compound & symmetry & case & functional & density of states within about 0.4 eV of the Fermi energy [states/eV per atom] \\
\hline
ordered PtSSe$_{0.8}$Te$_{0.2}$ & P3m1, No. 156 & point defect V$_{\mathrm{Se}}^{0}$ (site 4 of 4), supercell of 45 atoms & GFN1-xTB (tight binding) & 0.312 \\